hafnium orthosilicate [#141], Sc_{Hf} defect / HSE06 hybrid DFT / distance from the Sc atom to its nearest neighbour, O (charge +1) 2.02 Å / displacement of the Sc atom from the lattice site (charge +1) 0.25 Å / distance from the Sc atom to its nearest neighbour, O (charge -1) 2.13 Å / displacement of the Sc atom from the lattice site (charge -1) 0.00 Å